Computed values

Calculations on methoxo(methyl)bis(methylcyclopentadienyl)hafnium adsorbed on a full inhibitor layer of trimethoxy(propyl)silane (bound by Si(nPr)(OMe)3 + H* → SiC5H13O2* + CH4O; 2.8 per nm²) on amorphous SiO2 surface with an OH density of 4.1 nm⁻² (1.45 nm² cell) with rev-vdW-DF2//r2SCAN+rVV10 (remark: not checked against measurements; one patch of a glass that a learned potential made; the slab has a lower form) yield a molecular adsorption energy, E(surface + molecule) − E(surface) − E(molecule) of -0.66 eV.